{"formula": "Ni2RhIr2", "sg": "Cmcm, no. 63", "xc": "r2SCAN meta-GGA", "mean ε2 of the transitions between bands from 800 to 2500 nm": 86.0, "mean absorption of a small sphere in water from 700 to 1350 nm [μm² per μm³]": 2.3, "mean absorption of a small sphere in water from 400 to 700 nm [μm² per μm³]": 8.5}
{"formula": "Bi17Te2", "sg": "R-3m, no. 166", "xc": "r2SCAN+rVV10", "mean ε2 of the transitions between bands from 800 to 2500 nm": 52.2, "mean absorption of a small sphere in water from 700 to 1350 nm [μm² per μm³]": 1.9, "mean absorption of a small sphere in water from 400 to 700 nm [μm² per μm³]": 7.4}
{"formula": "O3-NaTiO2", "xc": "r2SCAN meta-GGA", "mean ε2 of the transitions between bands from 800 to 2500 nm": 3.0, "mean absorption of a small sphere in water from 700 to 1350 nm [μm² per μm³]": 28.9, "mean absorption of a small sphere in water from 400 to 700 nm [μm² per μm³]": 2.8}
{"formula": "VO2(B)", "sg": "C2/m", "xc": "r2SCAN meta-GGA", "mean ε2 of the transitions between bands from 800 to 2500 nm": 8.6, "mean absorption of a small sphere in water from 700 to 1350 nm [μm² per μm³]": 11.6, "mean absorption of a small sphere in water from 400 to 700 nm [μm² per μm³]": 9.7}
{"formula": "SrPd2Al2", "sg": "P4/nmm, no. 129", "xc": "r2SCAN meta-GGA", "mean ε2 of the transitions between bands from 800 to 2500 nm": 43.8, "mean absorption of a small sphere in water from 700 to 1350 nm [μm² per μm³]": 3.6, "mean absorption of a small sphere in water from 400 to 700 nm [μm² per μm³]": 37.1}
{"formula": "Mg3GaN", "sg": "Pm-3m", "xc": "r2SCAN meta-GGA", "mean ε2 of the transitions between bands from 800 to 2500 nm": 30.6, "mean absorption of a small sphere in water from 700 to 1350 nm [μm² per μm³]": 4.4, "mean absorption of a small sphere in water from 400 to 700 nm [μm² per μm³]": 35.1}
{"formula": "Zr2Ir", "sg": "I4/mcm, no. 140", "xc": "r2SCAN meta-GGA", "mean ε2 of the transitions between bands from 800 to 2500 nm": 49.5, "mean absorption of a small sphere in water from 700 to 1350 nm [μm² per μm³]": 5.1, "mean absorption of a small sphere in water from 400 to 700 nm [μm² per μm³]": 14.0}
{"formula": "In6Ga", "sg": "P4/mmm", "xc": "r2SCAN meta-GGA", "mean ε2 of the transitions between bands from 800 to 2500 nm": 88.4, "mean absorption of a small sphere in water from 700 to 1350 nm [μm² per μm³]": 1.0, "mean absorption of a small sphere in water from 400 to 700 nm [μm² per μm³]": 4.4}
{"formula": "TiWRe2", "sg": "Fm-3m, no. 225", "xc": "r2SCAN meta-GGA", "mean ε2 of the transitions between bands from 800 to 2500 nm": 47.1, "mean absorption of a small sphere in water from 700 to 1350 nm [μm² per μm³]": 2.2, "mean absorption of a small sphere in water from 400 to 700 nm [μm² per μm³]": 9.7}
{"formula": "KPt2Zn2", "sg": "I4/mmm, no. 139", "xc": "r2SCAN meta-GGA", "mean ε2 of the transitions between bands from 800 to 2500 nm": 12.3, "mean absorption of a small sphere in water from 700 to 1350 nm [μm² per μm³]": 7.2, "mean absorption of a small sphere in water from 400 to 700 nm [μm² per μm³]": 18.9}
{"formula": "NpMn2", "sg": "Fd-3m, no. 227", "xc": "r2SCAN meta-GGA", "mean ε2 of the transitions between bands from 800 to 2500 nm": 51.5, "mean absorption of a small sphere in water from 700 to 1350 nm [μm² per μm³]": 2.6, "mean absorption of a small sphere in water from 400 to 700 nm [μm² per μm³]": 13.2}
{"formula": "Na8PdGa", "sg": "P4/nmm", "xc": "r2SCAN meta-GGA", "mean ε2 of the transitions between bands from 800 to 2500 nm": 8.5, "mean absorption of a small sphere in water from 700 to 1350 nm [μm² per μm³]": 2.4, "mean absorption of a small sphere in water from 400 to 700 nm [μm² per μm³]": 108.2}
{"formula": "Cu3Al2", "sg": "P-3m1, no. 164", "xc": "r2SCAN meta-GGA", "mean ε2 of the transitions between bands from 800 to 2500 nm": 24.5, "mean absorption of a small sphere in water from 700 to 1350 nm [μm² per μm³]": 3.8, "mean absorption of a small sphere in water from 400 to 700 nm [μm² per μm³]": 20.5}
{"formula": "PbSb2", "sg": "P4/nmm, no. 129", "xc": "r2SCAN+rVV10", "mean ε2 of the transitions between bands from 800 to 2500 nm": 99.7, "mean absorption of a small sphere in water from 700 to 1350 nm [μm² per μm³]": 1.0, "mean absorption of a small sphere in water from 400 to 700 nm [μm² per μm³]": 6.3}
{"formula": "Pr2CdSn4", "sg": "Pnma, no. 62", "xc": "r2SCAN meta-GGA", "mean ε2 of the transitions between bands from 800 to 2500 nm": 47.9, "mean absorption of a small sphere in water from 700 to 1350 nm [μm² per μm³]": 4.2, "mean absorption of a small sphere in water from 400 to 700 nm [μm² per μm³]": 13.7}
{"formula": "TiW5Re4", "sg": "R-3m", "xc": "r2SCAN meta-GGA", "mean ε2 of the transitions between bands from 800 to 2500 nm": 71.1, "mean absorption of a small sphere in water from 700 to 1350 nm [μm² per μm³]": 3.8, "mean absorption of a small sphere in water from 400 to 700 nm [μm² per μm³]": 10.2}
{"formula": "Ir4Si5", "sg": "P2_1/m, no. 11", "xc": "r2SCAN meta-GGA", "mean ε2 of the transitions between bands from 800 to 2500 nm": 6.5, "mean absorption of a small sphere in water from 700 to 1350 nm [μm² per μm³]": 5.5, "mean absorption of a small sphere in water from 400 to 700 nm [μm² per μm³]": 6.9}
{"formula": "Na5Ca3Pd", "sg": "P-62m, no. 189", "xc": "r2SCAN meta-GGA", "mean ε2 of the transitions between bands from 800 to 2500 nm": 22.2, "mean absorption of a small sphere in water from 700 to 1350 nm [μm² per μm³]": 3.3, "mean absorption of a small sphere in water from 400 to 700 nm [μm² per μm³]": 97.6}
{"formula": "MnSn2Sb3Te2", "sg": "R-3m, no. 166", "xc": "r2SCAN meta-GGA", "mean ε2 of the transitions between bands from 800 to 2500 nm": 55.1, "mean absorption of a small sphere in water from 700 to 1350 nm [μm² per μm³]": 2.2, "mean absorption of a small sphere in water from 400 to 700 nm [μm² per μm³]": 7.0}
{"formula": "Hg2In3", "sg": "R-3m, no. 166", "xc": "r2SCAN meta-GGA", "mean ε2 of the transitions between bands from 800 to 2500 nm": 28.3, "mean absorption of a small sphere in water from 700 to 1350 nm [μm² per μm³]": 1.6, "mean absorption of a small sphere in water from 400 to 700 nm [μm² per μm³]": 9.7}
{"formula": "Ca3LaInO4", "sg": "I4mm, no. 107", "xc": "r2SCAN meta-GGA", "mean ε2 of the transitions between bands from 800 to 2500 nm": 10.9, "mean absorption of a small sphere in water from 700 to 1350 nm [μm² per μm³]": 8.8, "mean absorption of a small sphere in water from 400 to 700 nm [μm² per μm³]": 25.0}
{"formula": "Cu9Al3Sn", "sg": "P-43m", "xc": "r2SCAN meta-GGA", "mean ε2 of the transitions between bands from 800 to 2500 nm": 65.0, "mean absorption of a small sphere in water from 700 to 1350 nm [μm² per μm³]": 3.4, "mean absorption of a small sphere in water from 400 to 700 nm [μm² per μm³]": 13.8}
{"formula": "TiMoRe2", "sg": "P4/mmm", "xc": "r2SCAN meta-GGA", "mean ε2 of the transitions between bands from 800 to 2500 nm": 50.7, "mean absorption of a small sphere in water from 700 to 1350 nm [μm² per μm³]": 3.4, "mean absorption of a small sphere in water from 400 to 700 nm [μm² per μm³]": 9.0}
{"formula": "MgIn5Ga", "sg": "Pbcm, no. 57", "xc": "r2SCAN meta-GGA", "mean ε2 of the transitions between bands from 800 to 2500 nm": 106.0, "mean absorption of a small sphere in water from 700 to 1350 nm [μm² per μm³]": 1.0, "mean absorption of a small sphere in water from 400 to 700 nm [μm² per μm³]": 3.9}
{"formula": "SrCa2LaIr", "sg": "Cmcm, no. 63", "xc": "r2SCAN meta-GGA", "mean ε2 of the transitions between bands from 800 to 2500 nm": 31.1, "mean absorption of a small sphere in water from 700 to 1350 nm [μm² per μm³]": 7.5, "mean absorption of a small sphere in water from 400 to 700 nm [μm² per μm³]": 37.6}
{"formula": "Sm11Rh4Hg9", "sg": "Cmmm, no. 65", "xc": "r2SCAN meta-GGA", "mean ε2 of the transitions between bands from 800 to 2500 nm": 40.7, "mean absorption of a small sphere in water from 700 to 1350 nm [μm² per μm³]": 6.4, "mean absorption of a small sphere in water from 400 to 700 nm [μm² per μm³]": 17.8}
{"formula": "delta′-Ti2N", "sg": "I41/amd", "xc": "r2SCAN meta-GGA", "mean ε2 of the transitions between bands from 800 to 2500 nm": 35.5, "mean absorption of a small sphere in water from 700 to 1350 nm [μm² per μm³]": 4.7, "mean absorption of a small sphere in water from 400 to 700 nm [μm² per μm³]": 16.0}
{"formula": "Ca2LaIr", "sg": "Pnma", "xc": "r2SCAN meta-GGA", "mean ε2 of the transitions between bands from 800 to 2500 nm": 31.3, "mean absorption of a small sphere in water from 700 to 1350 nm [μm² per μm³]": 7.0, "mean absorption of a small sphere in water from 400 to 700 nm [μm² per μm³]": 23.3}
{"formula": "ZnAl", "sg": "P6_3/mmc, no. 194", "xc": "r2SCAN meta-GGA", "mean ε2 of the transitions between bands from 800 to 2500 nm": 142.0, "mean absorption of a small sphere in water from 700 to 1350 nm [μm² per μm³]": 0.9, "mean absorption of a small sphere in water from 400 to 700 nm [μm² per μm³]": 3.3}
{"formula": "Mg2Ti2WN5", "sg": "P63/mmc", "xc": "r2SCAN meta-GGA", "mean ε2 of the transitions between bands from 800 to 2500 nm": 3.7, "mean absorption of a small sphere in water from 700 to 1350 nm [μm² per μm³]": 6.5, "mean absorption of a small sphere in water from 400 to 700 nm [μm² per μm³]": 9.7}
{"formula": "TiW6Re3", "sg": "R-3m, no. 166", "xc": "r2SCAN meta-GGA", "mean ε2 of the transitions between bands from 800 to 2500 nm": 79.6, "mean absorption of a small sphere in water from 700 to 1350 nm [μm² per μm³]": 4.0, "mean absorption of a small sphere in water from 400 to 700 nm [μm² per μm³]": 10.3}
{"formula": "Mn2Cu4Ga9", "sg": "P-3m1, no. 164", "xc": "r2SCAN meta-GGA", "mean ε2 of the transitions between bands from 800 to 2500 nm": 42.0, "mean absorption of a small sphere in water from 700 to 1350 nm [μm² per μm³]": 4.2, "mean absorption of a small sphere in water from 400 to 700 nm [μm² per μm³]": 12.3}